PBEsol (partly with r2SCAN force constants) + T-matrix and Boltzmann transport predicts that Ca substituting for Si in 4H-silicon carbide (4H polytype, quasi-cubic Si site, q = +1, spin moment 3 μ$_{B}$, defect density 1e20 cm⁻³, without phonon-carrier scattering) (remark: the same calculation in r2SCAN missed its lab check on dopants that give free carriers; the defect's scattering is probably a little low; leaves out scattering by the defect's spin or reorientation; from a small supercell, whose images affect the defect strongly) has a lattice thermal conductivity at 300 K (perpendicular to c) of 155 W/(m K) and a lattice thermal conductivity at 300 K (along c) of 135 W/(m K).